formula & symmetry & case & theory & remark & result \\
\hline
cubic iridium & Fm-3m, #225 & freestanding (111) thin film (t = 5.12 nm), 23-atomic-layer-thick film & r2SCAN meta-GGA & - & density of states at the Fermi level 0.940 states/(eV atom) \\
near-interface V_C at Al2O3/4H-SiC(0001) & - & site bound to 4 Si in 4H-SiC, 1.4 Å from interface 1, where its (0001) silicon face meets Al2O3 & r2SCAN meta-GGA & one site in one model; the same calculation in HSE06 missed its lab check & thermodynamic charge-state transition energy (0/-2) measured from the valence band top of 4H-SiC 2.48 eV \\
amorphous oxide with a metal composition of In:Ga:Zn = 1:3:6 & - & O atom (bonded to 1 In, 1 Ga and 2 Zn; 2.63 Å from the defect) at interstitial H (charge +1; as a hydroxyl; nearest metals Zn at 2.3 Å, Zn at 2.4 Å, Zn at 2.5 Å, Ga at 2.8 Å and Zn at 2.8 Å) & LAK on r²SCAN geometries & such values missed their lab check; a learned potential made the glass & electric quadrupole coupling constant C_Q of the O-17 nucleus 4.72 MHz \\
wurtzite gallium(III) nitride & - & rhodium substitutional on gallium, +1 charge state, S = 1/2, symmetry close to C1 & HSE06 hybrid DFT & - & total spin-up minus spin-down population of the Ga atoms 0.04 electrons; total spin-up minus spin-down population of the N atoms 0.39 electrons; total spin-up minus spin-down population of the Rh atoms 0.57 electrons \\
a-In-Ga-O (cation ratio In:Ga = 1:1) & - & O atom (neighbours Ga at 1.84 Å (which has 4 O), Ga at 1.85 Å (4 O), In at 2.20 Å (6 O)), melt-quench model no. 6, without defects, 1 eV smearing, energy calibration from the experimental ZnO peak position & LAK with a full core hole on r²SCAN geometries & not checked against measurements; a learned potential made the glass & O K-edge absorption cross section at the 1st of 3 peaks 0.98 Mb; O K-edge absorption cross section at the 2nd of 3 peaks 0.98 Mb; photoabsorption cross-section σ at the 3rd of 3 O K-edge peaks 0.38 Mb \\
gas-phase ion-pair formation e⁻ + LaCp2(SH) → LaCp2⁺ + SH⁻ + e⁻ & - & - & PBE0-D3(BJ)//ωB97X-D3(BJ) & not checked against measurements & 0 K thermochemical limit for the reaction 6.40 eV \\
Rh(100) slab, initially bare, with S surface coverage of 3.5 atoms per square nanometre & - & reaction 1/2 S2(g) → S(surface), lateral cell area of 1.15 nm² & RPBE//r²SCAN+rVV10 & r2SCAN+rVV10 missed its lab check & average ΔE of reaction over the coverage range from zero to the present coverage -3.10 eV; average ΔE of reaction over the coverage range from 0.9 per nm² to the present coverage -3.10 eV \\
MFM capacitor at V = 0 (film: Pca21 Hf0.5Zr0.5O2 (001), both electrodes: W (110)) & - & 8 cation planes thick, ordered alloy, bcc W strained to fit the film, single domain, polarization counted from cubic fluorite, with Si in place of all the outermost cations at its top interface, at the bottom electrode & LDA on r²SCAN+rVV10 geometries & the same calculation in r2SCAN+rVV10 missed its lab check; an interface reacted; includes any change in the interface's bonding & electron barrier change ΔΦn upon polarization switching (away from the electrode minus toward it) -0.51 eV \\
Ti on free-standing pristine 1L 1H-MoS2 under +6% biaxial strain (tensile) & - & at the top of the penetration barrier & r²SCAN+rVV10 & the highest hop lies on one face, not in the crossing & deformation energy of the sheet 1.04 eV \\
atomic P at the Si-terminated tetragonal WSi2(112) surface & - & 1.2 × 10¹⁴ P atoms/cm², lowest-energy position & BEEF-vdW on rescaled rev-vdW-DF2 geometries & the same calculation in rev-vdW-DF2 missed its lab check on pure metals & energy of adsorption per phosphorus atom from PH3 gas with 3/2 H2 gas given off (negative for an exothermic process) -1.03 eV \\
sulfur-doped cubic BN (space group F-43m), 3.12% N-site substitution, 2.7×10²¹ cm⁻³ & - & non-SOC calculation, ordered array of neutral impurities, host at its undoped r2SCAN lattice constants & TASK on r²SCAN geometries & not checked against measurements & E(lowest split CBM level, doped) − E_CBM(undoped) -0.340 eV; Bloch spectral weight of the lowest-lying level of the split CB edge 33 %; change in energy on doping of the second-lowest level arising from the conduction band edge splitting -0.269 eV; spectral weight (split conduction band edge, 2nd-lowest level) 66 % \\
beta-trisilicon tetranitride & P63/m, #176 & zinc substitutional on silicon, defect conc. 1E20/cm³, zero charge, 2 unpaired e⁻, directional avg. & r²SCAN + T-matrix and Boltzmann transport & this method missed its lab check; leaves out scattering by the defect's spin or reorientation; may not be converged in the phonon mesh; this method makes the pure crystal's conductivity far too high; the force constants are rough; sensitive to a small gap between the defect's levels & kL (T = 200 K) 93.4 W/m·K; kL (T = 400 K) 54.3 W/m·K; kL (T = 600 K) 40.5 W/m·K \\
α-cristobalite SiO2(101) with 4.9 single silanols per nm² & - & surface O atom (bonded to H and Si, and to Ga of the adsorbate; donating an H bond to O; 0.1 Å below the adsorbate-free surface's top heavy atom) beside the adsorbed product of the step O-GaMe2* + NH3 → O-GaMe(NH2)* + CH4 (earlier: GaMe3 binds at O-H and loses Me as CH4), coverage 0.61 per nm² & r²SCAN ΔSCF on r²SCAN+rVV10 geometries & its lab check passed, but had no case like this; the product may have lower forms & O 1s core ionization energy (relative to the vacuum level of the surface with no adsorbate, calibrated using one experimental peak) 539.41 eV; EB(O 1s) − EB(substrate O 1s) 1.44 eV; O 1s initial-state shift vs. the substrate line 1.33 eV; core-hole screening contribution to the O 1s BE shift relative to the substrate signal 0.11 eV \\
a-Ga-Zn-O (cation ratio Ga:Zn = 2:1) & - & Zn atom (bonded to 5 O; 3.50 Å from the defect) at interstitial H (charge -1; as H on metal; nearest metals Ga at 1.7 Å, Zn at 1.8 Å, Ga at 2.2 Å, Zn at 3.0 Å and Ga at 3.1 Å) & HSE06 on r²SCAN geometries & such values missed their lab check; a learned potential made the glass; usually not the lowest form at this charge & ⁶⁷Zn quadrupolar coupling constant C_Q 23.2 MHz \\
α-AlF3(01-12) decorated with a single added AlF3 unit & - & ligand transfer F* + AlCl(CH3)2 → Cl* + AlF(CH3)2, which hands Cl to the added Al atom (originally bonded to 5 F; already with 1 Cl in place of as many F), lateral cell area of 1.92 nm² & rev-vdW-DF2//r²SCAN+rVV10 & not checked against measurements & adsorption energy of the reactant in the initial state, negative when bound -1.91 eV; reaction energy ΔE = E(separated products) − E(separated reactants) 0.25 eV; reaction energy to the adsorbed products, referenced to the separated reactants, excluding desorption -2.17 eV; desorption energy of the gaseous reaction product 2.42 eV \\
gaseous nitrous oxide (N2O) & - & O atom (bonded to N), isolated-molecule calculation & all-electron r²SCAN ΔSCF on r²SCAN+rVV10 geometries & - & O 1s CLS relative to O coordinated to 2 H in an isolated H2O molecule 1.85 eV \\